| formula | space group | system | method | remark | result |
|---|---|---|---|---|---|
| OsCoNiSi$_{6}$ | P3m1 | - | MACE-MPA-0 (machine-learned potential) | - | elastic modulus C$_{44}$ 39.32 GPa |
| ordered Sn$_{0.5}$Ge$_{0.25}$Si$_{0.25}$ | P-4m2 | at 1.5 GPa | PBE+D3 | without LO-TO splitting | highest phonon wavenumber at q = 0 (without LO–TO splitting) 328 cm^-1 |